Q: What does r2SCAN+rVV10 give for La2OTe2 (Ibam, no. 72) (at 300 kelvin)?
A: The lattice thermal conductivity κL in the a direction is 1.9 W/(m K), the LTC along the b-axis is 1.7 W/(m K) and the lattice part of the thermal conductivity along c is 3.5 W/(m K).